Simulation summary

## SnZrSSe3 (space group P21/m)
HSE06+D3 results
density: 5.165 g/cm³
mean distance to the closest neighbouring atom: 2.630 Å
cell parameter a: 6.294 Å
b lattice parameter: 3.758 Å
cell parameter along the c axis: 13.02 Å
lattice angle β of the conventional cell: 90.79 °

## LaSeH (space group P6̄m2)
DFT-PBEsol results
static k value: 13.2

## B2PAs (space group R3m), +1.2% biaxial strain in the (10-10) plane
GLLB-SC results
orientationally averaged effective hole mass (harmonic average): 0.259 m_e

## CuHg₂GaS₄ (space group I4̄2m)
hybrid DFT (HSE06) results
ΔEf: -0.45 eV atom⁻¹